Crystal & Symmetry & Case & Theory & Remark & Result & experiment \\
\hline
B1 magnesia & - & - & PBEsol & - & unit cell dimension a 4.210 Å; crystal density 3.588 g cm⁻³; average nearest-neighbor distance 2.105 Å; shortest Mg nearest-neighbor distance 2.105 Å & a = 4.2 Å (periclase, fully sintered), density = 3.6 g/cm³ (periclase, cubic) \\
Ga$_{2}$CO & #187 & - & PBEsol & - & DOS within ~0.2 eV of E$_{F}$ 0.091 states/eV per atom & - \\
xenotime-type scandium arsenate & - & - & PBEsol & without LO-TO splitting & highest phonon wavenumber at q = 0 (without LO–TO splitting) 884 1/cm & - \\
cubic perovskite ScLaO3 & Pm-3m & - & revPBE & - & compression modulus 151 GPa & - \\
FeBa$_{3}$N$_{3}$ & #176 & under biaxial strain of -4.5% in the (0001) plane & PBEsol & - & unit cell dimension a 7.603 Å; unit-cell parameter c 5.754 Å; crystal density 5.878 g cm⁻³; average nearest-neighbor distance 2.141 Å; minimum first-shell coordination distance d$_{min}$ of Fe 1.708 Å; longest center-to-vertex distance in the Fe coordination polyhedron 1.708 Å & - \\
Ni$_{6}$FeMn & #123 & under biaxial strain of -1% in the (001) plane & PBE & - & out-of-plane strain normal to (001) 1.094 % & - \\
L21 InScNi$_{2}$ & - & - & PET-OMat-S (machine-learned potential) & - & volume 15.4 Å^3/atom & - \\
CoPtCsF$_{5}$ & #74 & - & r2SCAN & - & maximum atom-resolved spin moment 2.750 Bohr magnetons & - \\
GaCu$_{4}$AsO$_{8}$ & #119 & - & LDA & doubtful: it includes the strain energy of another functional's geometry & E$_{form}$ -1.01 eV per atom & - \\
GaInTe$_{2}$ & #23 & under biaxial strain of +1.2% in the (001) plane & PBEsol & - & E$_{strain}$ 1.406 meV/atom; mean biaxial stress (tension positive) 0.744 GPa & - \\
h-BN & P63/mmc & -1.5% biaxial strain in the (0001) plane & HSE06@PBE & - & calculated E$_{g}$ 4.95 eV & unstrained BN (h-BN, P63/mmc): band gap = 6.1 eV \\
Ge$_{5}$C$_{7}$ & #8 & at p = 2 GPa & r2SCAN & - & longest center-to-vertex distance in the C coordination polyhedron 2.189 Å; relative volume change -2.375 % & - \\